DFT results

1. gaseous MnCl, name: manganese monochloride: ωB97X-D3(BJ) Mn–Cl distance 2.239 Å
2. gaseous MnCl(CO)4, name: tetracarbonylchloromanganese: ωB97X-D3(BJ) Mn–Cl distance 2.225 Å, center-to-ligand d$_{min}$(Mn–C) 1.815 Å, longest centre–ligand distance r$_{max}$(Mn–C) 1.893 Å, smallest angle between two Mn–C bonds at the same Mn atom 91 °, largest angle subtended at Mn by two C atoms 173 °, smallest C–Mn–Cl bond angle 87 °
3. gaseous MnCl3⁻, sextet, anion of: manganese trichloride: ωB97X-D3(BJ) Mn–Cl interatomic distance (central atom to ligand) 2.297 Å, ∠Cl–Mn–Cl 120 °
4. gaseous MnCl⁻, sextet, anion of: manganese monochloride: ωB97X-D3(BJ) Mn–Cl distance 2.385 Å